Relaxed structures from a DFT study of Ga on Al's site near the interface of Al2O3 on Al0.25Ga0.75N(0001)

They can include metastable forms and reference structures, such as a clean host or a free molecule. Learned potentials proposed many of the starting structures, and made any amorphous part.

A periodic cell (Al70Ga57H4N75O79, charge +1, net moment 1 μB), relaxed in r2SCAN:
285
Lattice="11.4785 0 0 -0.4415 11.47 0 -0.3357 -0.4538 23.5157" pbc="T T T"
N 3.491 0.889 0.009
N 5.569 3.179 0.007
N 7.847 5.506 0.045
N 0.797 10.095 0.05
N 2.523 4 0.111
N 10.948 4.802 0.095
N 0.355 1.684 0.182
N 4.71 6.295 0.193
N 6.923 8.603 0.168
N 3.945 9.329 0.248
N 6.531 0.159 0.303
N 1.734 7.086 0.267
N 10.044 7.846 0.308
N 9.115 10.923 0.31
N 8.714 2.422 0.419
Al 5.174 1.457 0.721
Ga 2.183 2.179 0.721
Ga 7.313 3.754 0.665
Ga 10.524 3.025 0.75
Ga 4.312 4.471 0.758
Ga 1.223 5.264 0.8
Ga 9.572 6.008 0.806
Ga 6.535 6.777 0.771
Al 3.483 7.576 0.842
Ga 0.355 8.357 0.848
Ga 2.562 10.623 0.756
Ga 10.957 11.342 0.804
Al 8.263 0.658 0.908
Ga 8.669 9.086 0.89
Al 5.658 9.832 0.856
N 5.168 1.393 2.662
N 2.149 2.169 2.692
N 10.519 2.972 2.705
N 7.388 3.73 2.677
N 4.311 4.489 2.714
N 1.234 5.306 2.748
N 6.52 6.801 2.723
N 3.393 7.558 2.727
N 5.655 9.891 2.741
N 2.548 10.669 2.715
N 10.944 11.371 2.743
N 8.232 0.666 2.775
N 9.609 6.014 2.754
N 0.39 8.307 2.786
N 8.722 9.089 2.805
Al 6.489 0.179 3.349
Al 3.439 0.931 3.334
Ga 8.729 2.473 3.347
Ga 5.628 3.192 3.319
Ga 2.543 3.976 3.34
Ga 4.749 6.284 3.348
Ga 3.863 9.363 3.347
Ga 0.366 1.694 3.357
Ga 10.948 4.753 3.383
Ga 7.829 5.508 3.355
Al 1.679 7.046 3.373
Ga 10.067 7.808 3.382
Ga 6.949 8.581 3.404
Ga 0.806 10.115 3.396
Ga 9.166 10.882 3.402
N 6.514 0.178 5.244
N 3.402 0.897 5.25
N 0.31 1.721 5.311
N 8.78 2.476 5.305
N 5.641 3.214 5.274
N 2.541 3.977 5.291
N 10.924 4.706 5.338
N 7.808 5.544 5.305
N 4.792 6.314 5.304
N 1.661 7.036 5.27
N 10.031 7.839 5.33
N 3.836 9.387 5.297
N 0.823 10.127 5.34
N 9.17 10.837 5.348
N 6.986 8.562 5.353
Ga 8.281 0.68 5.925
Ga 5.171 1.43 5.906
Ga 2.097 2.192 5.944
Al 10.501 2.958 5.946
Ga 7.412 3.733 5.915
Ga 4.317 4.508 5.89
Ga 9.602 6.026 5.92
Al 6.526 6.806 5.908
Ga 3.426 7.581 5.915
Ga 0.345 8.327 5.938
Al 8.731 9.085 5.934
Ga 5.628 9.866 5.918
Al 2.548 10.632 5.926
Ga 11.388 -0.083 5.965
Ga 1.221 5.255 5.95
N 4.269 4.496 7.831
N 6.532 6.808 7.795
N 8.751 9.1 7.829
N 2.565 10.608 7.827
N -0.059 -0.05 7.922
N 8.284 0.708 7.884
N 5.159 1.447 7.856
N 2.057 2.229 7.922
N 10.496 2.905 7.857
N 7.437 3.7 7.868
N 1.25 5.226 7.925
N 9.615 6.013 7.862
N 3.431 7.624 7.869
N 0.347 8.318 7.887
N 5.583 9.876 7.866
Ga 5.628 3.237 8.442
Ga 4.757 6.301 8.415
Ga 6.961 8.618 8.443
Ga 6.503 0.194 8.504
Ga 3.394 0.922 8.512
Al 0.329 1.691 8.542
Al 8.747 2.45 8.464
Al 2.572 3.97 8.479
Ga 10.905 4.72 8.503
Ga 7.837 5.524 8.467
Ga 1.677 7.053 8.506
Ga 10.056 7.795 8.506
Al 3.854 9.38 8.475
Ga 0.807 10.097 8.541
Ga 9.192 10.887 8.503
N 8.775 2.471 10.35
N 4.766 6.282 10.336
N 5.603 3.273 10.382
N 2.651 3.981 10.392
N 7.808 5.538 10.417
N 6.937 8.698 10.378
N 3.852 9.418 10.374
N 6.464 0.208 10.471
N 3.367 0.892 10.485
N 0.302 1.686 10.494
N 10.874 4.699 10.477
N 1.69 7.03 10.484
N 10.059 7.763 10.454
N 0.847 10.05 10.511
N 9.211 10.889 10.453
Ga 7.405 3.717 10.922
Ga 1.232 5.2 10.889
Ga 5.123 1.515 11.03
Al 10.457 2.933 11.044
Al 4.381 4.565 10.985
Ga 6.502 6.867 10.962
Ga 3.492 7.6 10.973
Ga 8.746 9.111 10.999
Al 5.595 9.909 10.991
Ga 8.281 0.691 11.07
Ga 2.082 2.23 11.064
Ga 0.338 8.259 11.142
Al 2.551 10.604 11.121
Ga -0.063 -0.176 11.189
Ga 9.538 6.011 11.164
H 8.326 0.726 12.61
O 1.157 4.984 12.723
O 6.598 7.345 12.732
O 5.342 9.906 12.734
O 7.341 3.368 12.762
O 4.735 4.761 12.75
O 3.866 7.476 12.78
O 9.068 8.971 12.826
O 4.74 2.014 12.86
O 10.407 2.974 12.875
O 2.594 10.805 12.922
O 1.863 2.41 12.998
O 9.001 6.11 12.999
O -0.25 10.751 13.006
O 0.231 7.883 13.051
Al 5.688 3.391 13.621
Al 8.158 7.655 13.556
Al 8.769 2.84 13.747
Al 0.515 3.554 13.668
Al 5.315 8.286 13.694
Al 3.979 6.029 13.802
Al 0.833 6.375 13.775
Al 4.176 10.73 13.83
Al 10.574 9.204 13.941
Al 3.319 2.165 13.986
Al 1.13 11.176 14.2
O -0.365 5.362 14.607
O 8.691 1.292 14.675
O 2.395 6.163 14.659
O 5.54 0.391 14.846
O 4.134 3.539 14.844
Al 9.329 5.697 14.77
O 6.955 8.572 14.767
O 5.096 6.767 14.918
O 4.236 9.301 14.865
O 3.071 0.712 15.023
O 9.592 7.588 14.979
O 0.395 0.79 15.12
O 6.672 2.917 15.094
O 9.031 3.945 15.062
O 0.752 9.664 15.124
O 9.457 10.174 15.138
Al 10.132 0.418 15.323
O 0.829 3.335 15.413
Al 7.03 1.108 15.457
O 7.524 5.851 15.514
Al 7.977 9.553 15.871
Al 6.501 7.228 16.002
Al 7.487 4.149 16.172
Al -0.131 4.729 16.324
Al 4.491 0.756 16.366
Al 2.346 6.336 16.428
O 7.302 11.049 16.479
Al 0.545 1.905 16.577
Al 4.343 3.862 16.582
Al 4.025 9.023 16.553
O 2.511 8.086 16.732
O 9.74 5.694 16.832
Al 1.004 9.118 16.767
O 10.261 1.169 16.914
O 0.746 6.088 16.924
Al 9.644 7.477 16.867
O 7.984 8.164 16.987
O 6.14 1.364 17.062
O 3.799 2.27 17.147
O 5.924 4.432 17.221
O 5.312 7.948 17.218
O 3.279 5.117 17.297
O 10.829 8.746 17.282
O 3.965 10.657 17.3
O -0.251 3.37 17.542
O 8.465 3.709 17.673
Al 9.614 2.434 17.932
Al 7.132 0.322 17.975
O 1.468 1.343 18.045
O 1.601 9.804 18.352
Al 9.075 5.286 18.555
O 8.384 1.217 18.848
Al 3.283 2.249 18.839
O 9.724 7.145 18.881
Al 5.073 7.583 18.938
Al 5.878 4.567 19.036
Al 10.281 9.149 18.955
Al 1.556 -0.099 19.103
O 8.683 10.049 19.09
O 5.905 10.706 19.107
O -0.587 10.868 19.143
O 2.1 3.601 19.198
Al 2.927 5.226 19.234
Al 4.087 10.564 19.218
Al 0.282 3.36 19.329
O 4.648 5.925 19.31
O 3.755 8.73 19.266
Al 9.9 0.306 19.449
O 1.704 6.564 19.362
O 3.407 0.525 19.456
O 10.466 2.092 19.517
O 4.797 3.201 19.529
O 10.657 4.849 19.458
Al 1.961 8.364 19.52
O 7.519 5.126 19.566
Al -0.159 6.571 19.675
Al 7.133 9.586 19.679
O 6.514 7.999 19.783
O 0.14 8.419 19.94
Ga 8.4 2.06 20.811
O 1.585 -0.343 21.011
O 9.374 0.466 21.196
O 6.677 1.948 21.192
O 0.537 3.509 21.202
O 3.042 5.032 21.168
O 3.983 10.534 21.19
O 2.054 8.59 21.341
O 3.393 2.203 21.403
Al 5.21 2.867 21.423
O 8.935 3.791 21.391
O 5.791 4.676 21.421
O 10.824 6.28 21.441
O 7.26 9.673 21.45
Al 7.577 5.066 21.521
Al 3.18 0.374 21.554
O 8.021 6.847 21.59
O 4.829 7.563 21.583
O 10.019 9.191 21.58
Al 0.477 9.515 21.617
Al 2.231 3.554 21.749
Al 10.602 4.469 21.706
Al 6.629 8.001 21.738
Al 4.462 5.819 21.841
Al 3.673 8.923 21.901
Al 9.635 7.455 21.996
Al 8.755 10.394 22.012
H 0.01 1.207 22.676
H 6.236 -0.306 22.793
H 1.366 6.656 22.762

A periodic cell (Al70Ga57H4N75O79, charge +1, net moment 1 μB), relaxed in r2SCAN:
285
Lattice="11.4785 0 0 -0.4415 11.47 0 -0.3357 -0.4538 23.5157" pbc="T T T"
N 3.506 0.896 0.015
N 2.536 4.003 0.12
N 10.945 4.792 0.101
N 7.841 5.5 0.072
N 0.801 10.096 0.052
N 0.368 1.683 0.196
N 8.727 2.402 0.213
N 4.708 6.294 0.205
N 6.924 8.588 0.183
N 3.952 9.335 0.244
N 6.542 0.149 0.332
N 1.735 7.083 0.269
N 10.041 7.846 0.316
N 9.117 10.921 0.333
N 5.613 3.168 0.457
Ga 2.188 2.179 0.736
Al 5.163 1.365 0.814
Ga 10.504 3.007 0.762
Ga 7.438 3.759 0.788
Ga 4.271 4.522 0.827
Ga 1.21 5.261 0.802
Ga 9.579 6.011 0.809
Ga 6.541 6.769 0.794
Al 3.481 7.587 0.844
Ga 0.353 8.357 0.846
Ga 2.561 10.62 0.755
Ga 10.96 11.34 0.81
Al 8.286 0.701 0.909
Ga 8.67 9.089 0.904
Al 5.67 9.82 0.868
N 5.171 1.369 2.724
N 2.159 2.168 2.704
N 10.523 2.969 2.71
N 7.417 3.731 2.749
N 6.524 6.796 2.743
N 3.399 7.561 2.729
N 2.552 10.669 2.716
N 10.952 11.371 2.749
N 8.242 0.678 2.778
N 4.31 4.496 2.764
N 1.239 5.303 2.752
N 9.615 6.014 2.761
N 0.395 8.306 2.785
N 8.727 9.088 2.817
N 5.663 9.887 2.752
Ga 5.641 3.189 3.347
Al 6.514 0.166 3.373
Al 3.432 0.923 3.363
Ga 0.369 1.694 3.364
Ga 8.754 2.463 3.385
Ga 2.534 3.974 3.365
Ga 10.951 4.748 3.389
Ga 7.842 5.52 3.389
Ga 4.754 6.299 3.375
Al 1.683 7.046 3.375
Ga 10.074 7.807 3.387
Ga 6.956 8.578 3.417
Ga 3.869 9.365 3.354
Ga 0.809 10.112 3.399
Ga 9.172 10.884 3.404
N 6.529 0.173 5.26
N 3.405 0.893 5.267
N 0.318 1.72 5.316
N 8.793 2.471 5.33
N 5.649 3.211 5.293
N 2.545 3.975 5.306
N 10.932 4.705 5.343
N 7.818 5.548 5.329
N 4.8 6.317 5.32
N 1.668 7.034 5.27
N 10.04 7.837 5.333
N 3.843 9.387 5.3
N 0.831 10.124 5.341
N 9.179 10.835 5.35
N 6.995 8.56 5.361
Ga 8.294 0.674 5.941
Ga 5.18 1.424 5.915
Ga 7.423 3.732 5.928
Ga 4.323 4.507 5.9
Ga 9.616 6.027 5.932
Al 6.535 6.808 5.923
Ga 3.429 7.582 5.922
Ga 0.352 8.325 5.94
Al 8.741 9.084 5.938
Ga 5.636 9.862 5.927
Al 2.554 10.628 5.934
Ga -0.083 -0.085 5.967
Ga 2.1 2.189 5.958
Al 10.514 2.957 5.958
Ga 1.226 5.257 5.958
N 4.278 4.496 7.835
N 6.541 6.808 7.803
N 8.761 9.097 7.829
N 2.574 10.605 7.829
N -0.05 -0.051 7.92
N 8.295 0.704 7.892
N 5.169 1.444 7.858
N 2.066 2.228 7.928
N 10.509 2.904 7.863
N 7.449 3.699 7.875
N 1.26 5.226 7.928
N 9.628 6.013 7.868
N 3.438 7.624 7.868
N 0.355 8.316 7.884
N 5.592 9.873 7.869
Ga 5.638 3.236 8.44
Ga 4.765 6.302 8.415
Ga 6.972 8.618 8.447
Ga 6.512 0.19 8.506
Ga 3.404 0.92 8.513
Al 0.339 1.687 8.546
Al 8.76 2.447 8.467
Al 2.581 3.97 8.481
Ga 10.917 4.72 8.509
Ga 7.849 5.525 8.47
Ga 1.686 7.054 8.51
Ga 10.066 7.795 8.509
Al 3.863 9.377 8.475
Ga 0.814 10.095 8.538
Ga 9.204 10.883 8.506
N 8.789 2.467 10.348
N 4.774 6.284 10.329
N 5.616 3.272 10.373
N 2.663 3.981 10.389
N 7.822 5.539 10.415
N 6.947 8.697 10.378
N 3.862 9.414 10.367
N 9.222 10.885 10.449
N 6.472 0.204 10.466
N 3.378 0.89 10.479
N 0.313 1.681 10.492
N 10.888 4.699 10.478
N 1.7 7.032 10.481
N 10.071 7.764 10.453
N 0.855 10.048 10.5
Ga 7.419 3.717 10.908
Ga 1.247 5.202 10.887
Ga 5.136 1.513 11.02
Al 10.471 2.931 11.039
Al 4.395 4.566 10.974
Ga 6.509 6.863 10.957
Ga 3.501 7.599 10.974
Ga 8.754 9.109 11.001
Al 5.603 9.906 10.987
Ga 8.289 0.685 11.066
Ga 2.094 2.229 11.057
Ga 0.348 8.261 11.142
Al 2.559 10.598 11.104
Ga -0.054 -0.183 11.185
Ga 9.552 6.014 11.163
H 8.327 0.7 12.6
O 7.36 3.373 12.742
O 4.771 4.777 12.727
O 1.184 4.995 12.72
O 6.596 7.336 12.725
O 5.341 9.9 12.725
O 4.753 2.026 12.839
O 3.871 7.472 12.778
O 9.066 8.963 12.824
O 10.429 2.98 12.865
O 2.592 10.777 12.896
O 1.879 2.422 12.981
O 9.021 6.12 12.992
O 0.246 7.885 13.043
O -0.245 10.729 12.991
Al 8.152 7.646 13.548
Al 5.709 3.4 13.596
Al 8.787 2.853 13.728
Al 0.535 3.565 13.656
Al 5.319 8.288 13.688
Al 3.998 6.021 13.797
Al 0.856 6.386 13.772
Al 4.169 10.733 13.815
Al 10.574 9.187 13.944
Al 3.334 2.171 13.963
Al 1.147 11.156 14.174
O 8.702 1.293 14.62
O -0.343 5.375 14.599
O 2.414 6.177 14.658
O 6.966 8.569 14.748
O 5.567 0.393 14.797
O 4.139 3.577 14.792
Al 9.359 5.72 14.762
O 5.105 6.77 14.918
O 4.238 9.307 14.857
O 3.115 0.684 14.965
O 9.054 3.961 15.035
O 9.629 7.613 14.978
O 0.441 0.805 15.059
O 6.689 2.922 15.069
O 0.764 9.66 15.124
O 9.479 10.192 15.12
Al 10.167 0.442 15.254
Al 7.055 1.101 15.419
O 0.858 3.36 15.396
O 7.558 5.878 15.466
Al 8 9.551 15.838
Al 6.518 7.236 15.991
Al 7.529 4.163 16.122
Al 4.53 0.746 16.309
Al -0.114 4.75 16.324
Al 2.355 6.359 16.421
O 7.276 11.025 16.407
Al 0.528 1.937 16.525
Al 4.354 3.885 16.524
Al 4.031 9.037 16.543
O 2.517 8.107 16.75
O 10.3 1.275 16.788
O 9.751 5.705 16.82
Al 0.999 9.135 16.774
O 0.75 6.129 16.909
Al 9.66 7.489 16.883
O 6.146 1.354 17.024
O 3.801 2.275 17.022
O 7.995 8.17 16.97
O 5.938 4.507 17.106
O 5.322 7.969 17.21
O 3.274 5.112 17.279
O 10.82 8.786 17.303
O 3.948 10.675 17.286
O -0.217 3.411 17.542
O 8.47 3.721 17.651
Al 7.159 0.304 17.92
Al 9.596 2.398 17.946
O 1.52 1.315 17.965
O 1.583 9.829 18.369
Al 9.076 5.273 18.541
Al 3.1 2.188 18.615
O 8.462 1.137 18.671
Al 5.9 4.65 18.882
O 9.727 7.138 18.872
Al 5.071 7.62 18.93
Al 10.263 9.198 18.976
Al 1.508 -0.09 19.119
O 5.893 10.733 19.087
O 2.091 3.583 19.179
Al 2.934 5.218 19.206
O 8.67 10.034 19.189
Al 4.075 10.596 19.197
O -0.637 10.922 19.19
O 4.794 3.273 19.312
Al 0.257 3.384 19.331
O 4.658 5.952 19.271
O 3.746 8.753 19.266
O 1.699 6.564 19.362
O 3.402 0.587 19.466
O 10.56 2.064 19.473
O 10.631 4.853 19.494
O 7.492 5.158 19.542
Al 1.953 8.371 19.519
Al 9.837 0.395 19.552
Al -0.173 6.585 19.684
Al 7.099 9.629 19.724
O 6.493 8.033 19.806
O 0.129 8.44 19.948
O 1.603 -0.317 21.023
Al 5.168 2.905 21
O 3.06 5.027 21.137
O 0.557 3.539 21.212
O 3.986 10.546 21.177
O 9.3 0.494 21.279
O 6.527 1.919 21.33
O 2.052 8.599 21.341
O 8.9 3.813 21.436
O 5.757 4.612 21.449
Al 3.22 0.404 21.547
O 3.513 2.264 21.467
Al 7.556 5.057 21.501
O 10.821 6.292 21.452
O 7.223 9.684 21.499
O 8.002 6.838 21.6
O 4.82 7.547 21.596
O 10.014 9.188 21.608
Al 0.477 9.526 21.618
Al 10.583 4.471 21.697
Al 6.617 7.999 21.749
Ga 8.27 2.023 21.806
Al 2.25 3.57 21.756
Al 4.461 5.804 21.855
Al 3.675 8.93 21.89
Al 9.622 7.453 22.003
Al 8.744 10.379 22.032
H 0.024 1.208 22.69
H 6.216 -0.304 22.821
H 1.36 6.655 22.764

A periodic cell (Al70Ga57H4N75O79, charge +2), relaxed in r2SCAN:
285
Lattice="11.4785 0 0 -0.4415 11.47 0 -0.3357 -0.4538 23.5157" pbc="T T T"
N 3.495 0.896 0.019
N 2.529 4.003 0.125
N 10.936 4.794 0.106
N 7.831 5.5 0.096
N 0.793 10.096 0.056
N 0.354 1.685 0.199
N 8.712 2.406 0.219
N 4.701 6.291 0.216
N 6.914 8.59 0.191
N 3.942 9.334 0.247
N 6.531 0.154 0.336
N 1.726 7.083 0.273
N 10.031 7.845 0.324
N 9.107 10.921 0.337
N 5.602 3.171 0.396
Ga 2.179 2.178 0.73
Al 5.161 1.399 0.795
Ga 10.49 3.01 0.76
Ga 7.386 3.748 0.764
Ga 4.287 4.495 0.806
Ga 1.206 5.26 0.799
Ga 9.57 6.009 0.811
Ga 6.53 6.772 0.792
Al 3.472 7.586 0.843
Ga 0.346 8.358 0.846
Ga 2.554 10.623 0.753
Ga 10.951 11.34 0.807
Al 8.274 0.702 0.906
Ga 8.661 9.09 0.904
Al 5.657 9.827 0.866
N 5.162 1.373 2.728
N 2.148 2.167 2.704
N 10.513 2.969 2.714
N 3.389 7.561 2.732
N 2.543 10.667 2.718
N 8.234 0.679 2.781
N 7.401 3.731 2.761
N 4.302 4.493 2.771
N 1.229 5.303 2.753
N 9.607 6.016 2.77
N 6.515 6.799 2.752
N 0.386 8.307 2.788
N 8.719 9.089 2.822
N 5.654 9.887 2.753
N 10.943 11.371 2.751
Ga 5.624 3.182 3.338
Ga 3.859 9.366 3.349
Al 6.503 0.167 3.365
Al 3.423 0.921 3.356
Ga 0.361 1.693 3.36
Ga 8.746 2.461 3.376
Ga 2.521 3.972 3.354
Ga 10.943 4.748 3.386
Ga 7.834 5.522 3.379
Ga 4.741 6.299 3.365
Al 1.673 7.046 3.372
Ga 10.068 7.811 3.384
Ga 6.947 8.584 3.412
Ga 0.802 10.113 3.395
Ga 9.165 10.886 3.399
N 6.52 0.172 5.26
N 3.399 0.892 5.266
N 0.31 1.719 5.316
N 8.783 2.472 5.331
N 5.643 3.212 5.296
N 2.54 3.974 5.302
N 10.925 4.705 5.345
N 7.811 5.543 5.329
N 4.791 6.313 5.317
N 1.66 7.033 5.27
N 10.032 7.836 5.336
N 3.836 9.385 5.3
N 0.822 10.123 5.341
N 6.987 8.56 5.362
N 9.172 10.835 5.351
Ga 8.286 0.672 5.931
Ga 5.17 1.421 5.909
Ga 7.414 3.73 5.927
Ga 4.314 4.505 5.896
Ga 9.611 6.027 5.927
Al 6.525 6.809 5.913
Ga 3.419 7.582 5.916
Ga 0.345 8.326 5.937
Al 8.733 9.084 5.932
Ga 5.626 9.86 5.919
Al 2.546 10.626 5.93
Ga 11.389 -0.085 5.961
Ga 2.094 2.187 5.953
Al 10.509 2.956 5.956
Ga 1.219 5.258 5.955
N 4.273 4.492 7.832
N 6.536 6.802 7.798
N 8.757 9.092 7.831
N 2.568 10.601 7.826
N -0.055 -0.057 7.92
N 8.291 0.698 7.89
N 5.164 1.439 7.857
N 2.061 2.223 7.924
N 10.503 2.9 7.865
N 7.445 3.694 7.877
N 1.254 5.222 7.924
N 9.621 6.008 7.867
N 3.434 7.618 7.863
N 0.351 8.31 7.883
N 5.589 9.869 7.867
Ga 5.63 3.231 8.439
Ga 4.758 6.296 8.413
Ga 6.966 8.611 8.444
Ga 6.505 0.186 8.496
Ga 3.396 0.915 8.512
Al 0.337 1.683 8.546
Al 8.757 2.443 8.463
Al 2.574 3.964 8.48
Ga 10.913 4.716 8.51
Ga 7.844 5.521 8.471
Ga 1.682 7.048 8.507
Ga 10.065 7.791 8.509
Al 3.856 9.371 8.471
Ga 0.811 10.089 8.538
Ga 9.201 10.879 8.496
N 4.772 6.277 10.326
N 8.784 2.45 10.353
N 5.611 3.266 10.369
N 2.66 3.974 10.386
N 7.82 5.531 10.414
N 6.944 8.689 10.374
N 3.86 9.407 10.361
N 9.223 10.874 10.448
N 6.469 0.2 10.463
N 3.373 0.884 10.476
N 0.31 1.674 10.491
N 10.884 4.691 10.476
N 1.699 7.025 10.475
N 10.069 7.754 10.451
N 0.853 10.038 10.497
Ga 7.411 3.711 10.908
Ga 1.244 5.196 10.889
Ga 8.282 0.673 11.04
Ga 5.125 1.511 11.023
Al 10.472 2.925 11.044
Al 4.39 4.559 10.979
Ga 6.505 6.853 10.961
Ga 3.498 7.594 10.975
Ga 8.75 9.097 11.004
Al 5.596 9.897 10.989
Ga 2.091 2.224 11.064
Ga 0.348 8.253 11.146
Al 2.557 10.591 11.105
Ga -0.049 -0.188 11.19
Ga 9.55 6.004 11.173
H 8.332 0.607 12.592
O 7.356 3.354 12.734
O 4.772 4.771 12.728
O 1.185 4.993 12.716
O 6.6 7.34 12.721
O 5.335 9.903 12.724
O 4.746 2.021 12.835
O 3.876 7.469 12.774
O 9.07 8.951 12.819
O 10.421 2.98 12.864
O 2.586 10.767 12.892
O 1.875 2.421 12.981
O 9.016 6.107 12.996
O 0.245 7.875 13.038
O -0.249 10.725 12.989
Al 5.705 3.389 13.603
Al 8.155 7.637 13.557
Al 8.781 2.864 13.736
Al 0.528 3.57 13.663
Al 5.319 8.291 13.693
Al 4.001 6.02 13.797
Al 0.858 6.379 13.777
Al 4.16 10.734 13.821
Al 3.328 2.164 13.967
Al 10.579 9.175 13.954
Al 1.147 11.146 14.177
O 8.698 1.267 14.562
O -0.343 5.357 14.591
O 2.419 6.17 14.655
O 6.968 8.567 14.746
O 5.566 0.393 14.794
O 4.147 3.56 14.795
Al 9.36 5.711 14.776
O 5.11 6.771 14.913
O 4.238 9.305 14.857
O 3.119 0.669 14.959
O 9.055 3.953 15.047
O 9.629 7.606 14.974
O 0.445 0.793 15.062
O 6.707 2.913 15.061
O 0.754 9.643 15.116
O 9.477 10.187 15.111
Al 10.17 0.438 15.236
Al 7.057 1.091 15.415
O 0.863 3.354 15.398
O 7.554 5.872 15.469
Al 8 9.551 15.839
Al 6.518 7.234 15.996
Al 7.522 4.157 16.133
Al 4.531 0.744 16.316
Al -0.109 4.746 16.326
Al 2.357 6.359 16.42
O 7.283 11.031 16.402
Al 0.526 1.935 16.527
Al 4.345 3.877 16.531
Al 4.031 9.036 16.546
O 2.518 8.106 16.744
O 10.279 1.298 16.755
O 9.752 5.7 16.812
Al 0.995 9.123 16.772
O 0.745 6.141 16.889
Al 9.659 7.484 16.889
O 6.148 1.353 17.019
O 3.798 2.268 17.032
O 7.994 8.168 16.967
O 5.931 4.489 17.114
O 5.32 7.963 17.212
O 3.266 5.107 17.28
O 10.813 8.786 17.3
O 3.949 10.672 17.288
O -0.217 3.412 17.545
O 8.467 3.722 17.657
Al 7.157 0.303 17.921
Al 9.592 2.398 17.946
O 1.514 1.316 17.967
O 1.576 9.821 18.366
Al 9.073 5.27 18.542
Al 3.106 2.188 18.633
O 8.464 1.131 18.668
Al 5.889 4.632 18.895
O 9.72 7.127 18.866
Al 5.066 7.613 18.931
Al 10.261 9.205 18.971
Al 1.505 -0.092 19.114
O 5.891 10.729 19.085
O 2.086 3.582 19.188
Al 2.927 5.217 19.213
O 8.667 10.029 19.2
Al 4.072 10.591 19.201
O -0.642 10.925 19.18
O 4.786 3.26 19.343
Al 0.253 3.38 19.334
O 4.651 5.944 19.274
O 3.741 8.748 19.269
O 1.688 6.561 19.36
O 3.392 0.575 19.466
O 10.555 2.062 19.471
O 10.625 4.849 19.5
O 7.485 5.154 19.542
Al 1.945 8.368 19.52
Al 9.834 0.395 19.557
Al -0.182 6.584 19.689
Al 7.094 9.625 19.727
O 6.486 8.028 19.811
O 0.117 8.439 19.948
O 1.591 -0.324 21.023
Al 5.157 2.9 21.049
O 3.052 5.026 21.146
O 0.545 3.535 21.218
O 3.978 10.543 21.181
O 9.3 0.495 21.286
O 6.54 1.91 21.291
O 2.042 8.593 21.343
O 8.892 3.816 21.444
Al 3.205 0.397 21.546
O 3.484 2.253 21.46
O 5.757 4.62 21.453
Al 7.55 5.058 21.479
O 10.812 6.293 21.457
O 7.215 9.681 21.505
O 7.992 6.832 21.611
O 4.812 7.544 21.605
O 10.008 9.186 21.618
Al 0.468 9.522 21.618
Al 10.576 4.473 21.696
Ga 8.269 2.022 21.805
Al 2.238 3.566 21.756
Al 6.606 7.997 21.75
Al 4.453 5.803 21.86
Al 3.664 8.928 21.891
Al 9.614 7.453 22.009
Al 8.737 10.377 22.033
H 0.009 1.21 22.692
H 6.207 -0.301 22.824
H 1.351 6.657 22.767
